Calculated properties

We ran r2SCAN on r2SCAN+rVV10 geometries on a Si atom (bonded to 3 Cl and Si, and to Si of the surface) of intact adsorbed Si2Cl6 on bare TiSi2 (001) substrate (C54 phase) (adsorption density 0.64 nm⁻²) (remark: the thin slab distorts; the surface is metastable, as it has a lower form; partly dissociated, with a bond stretched by over 18%; at best metastable, as a reacted form is lower; a bond of the surface opens) and found that its Q_Bader of Si (ground state) is 1.19 e, its Bader charge of Si with the core hole (hole charge included) is 0.39 e and its adsorbate Bader electron gain in the core-hole state (overstates charge transfer) is 1.01.
When H2S adsorbed on bare 4H-SiC(11-20) (coverage 0.93 per nm², reacted: split into SH (on Si) and H (on C), 1 S-H bond opened) is calculated with rev-vdW-DF2//r2SCAN+rVV10 (remark: the same calculation in r2SCAN+rVV10 missed its lab check; other products may be lower), the adsorption energy with surface reaction, referenced to the gas-phase molecule (exothermic negative) is -2.94 eV.
We ran HSE06-D3(BJ)//r2SCAN+rVV10 on the reaction OH* + EtOH → OEt* + H2O (EtOH = ethanol) on Cu2O(100) with a bridging OH density of 5.6 nm⁻², as a model of the native oxide on Cu (1.43 nm² supercell) (remark: r2SCAN+rVV10 missed its lab check on barriers; a lower path may exist) and found that its transition-state energy relative to the adsorbed state is 0.91 eV and its transition-state energy referenced to the reactants at infinite separation is 0.17 eV.
When Mg at a substitutional site in hcp Co is calculated with RPBE, the on-site magnetic moment of the solute is -0.1 μ_B and the change in total magnetic moment due to the defect is -2.8 μ_B.
We ran CCSD(T)//ωB97X-D3(BJ) on gaseous CH2FCF3 (name: 1,1,1,2-tetrafluoroethane) (remark: not checked against measurements; the ion is at best metastable) and found that its AEA (highly stretched anion) is -0.66 eV and its VDE of the anion (substantial bond elongation) is 2.52 eV.
When one He atom in organosilicate glass (SiCOH) with one methyl group to three Si (modelled as Si30C10O55H30) is calculated with PBE0-D3(BJ) on r2SCAN+rVV10 geometries (remark: not checked against measurements; the glass is a bond-switching model; in some cells the top is approximate, as no saddle converged, or what the saddle joins is unconfirmed), the median activation energy of permeability for 5 model cells (peak of the lowest-barrier path across the glass, gas-phase reference) is 0.11 eV and the median diffusion barrier over 5 cells (highest point on the lowest-barrier path through the glass, relative to the lowest-energy site) is 0.16 eV.
We ran RPBE//rev-vdW-DF2 on the reaction Mo(CH2CHCH2)Cp(CO)2* → Mo(CH2CHCH)Cp(CO)2* + H* on Mo(110) precovered with 1.7 (Cp) per nm² (surface cell area 1.75 nm²) (remark: no saddle, as the path falls straight to the products) and found that its highest energy on the proposed pathway, relative to the vapour-phase reactant is -1.71 eV.
When a free-standing (100) film of 6 cation layers cut from antipolar orthorhombic (Pbca) ZrO2 (indexed on a 10.1 × 5.3 × 5.1 Å cell, with 1 HCl taken up on each face per 27 Å² cell) is calculated with one-shot HSE06 on r2SCAN+rVV10 orbitals and geometries (remark: not checked against measurements; sensitive to the arrangement of H; the k-mesh can miss a band edge), the average ionization potential of the two surfaces is 8.50 eV, the depth of the conduction band minimum below the vacuum level, averaged over both faces is 3.56 eV and the calculated E_gap (counting any surface states) is 4.93 eV.
We ran r2SCAN meta-GGA on the Σ99 (7 7 10)[1-10] symmetric tilt grain boundary in bcc Ta (remark: may depend on the cell's size) and found that its smallest distance between two Ta atoms is 2.56 Å.
When the Σ11 (113)[1-10] symmetric tilt grain boundary in CsCl-type RhAl is calculated with r2SCAN meta-GGA, the smallest distance between two Al atoms is 2.79 Å, the closest Al-Rh approach is 2.42 Å and the smallest distance between two Rh atoms is 2.59 Å.
When an O atom (neighbours Zn at 1.92 Å (which has 4 O), Zn at 2.02 Å (4 O), Zn at 2.07 Å (4 O), In at 2.16 Å (5 O)) in amorphous ternary oxide containing indium and zinc in a mole ratio of 1 to 1 (non-defective cell, melt-quench realization 1, spectrum broadened by 1 eV, photon energies calibrated using the experimental ZnO peak) is calculated with r2SCAN with half a core hole (remark: such values missed their lab check; a learned potential made the glass), the O K-edge absorption threshold (taken at a cross-section of 0.25 Mb) is 531.93 eV, the O K-edge XAS centroid (528–548 eV) is 538.48 eV, the energy position of peak 1 of 2 in the O K-edge X-ray absorption near-edge structure is 535.2 eV and the energy position of oxygen K-edge XANES peak 2 of 2 is 539.4 eV.
We ran ωB97M-V//ωB97X-D3(BJ) on the gas-phase dissociation WO2(NEtMe)2⁺ → WO(NEtMe)2⁺ + O (remark: not checked against measurements) and found that its ΔE_diss(0 K) is 5.32 eV.